{"compound": "near-interface Si dangling bond with two O and one Si back-bonds at SiO2 on Si(001) (model 2)", "system": "0.9 Å into the amorphous SiO2 from interface 1, total charge +1, reaction: Si-H + H on an anion → bare Si + H2", "method": "HSE06", "remark": "one path at one site in one model; the bonds that change differ from those named; this method missed its lab check", "energy of the transition state relative to the neutral dangling bond alone, H2 in the gas and a hole at the valence edge of Si [eV]": -0.21}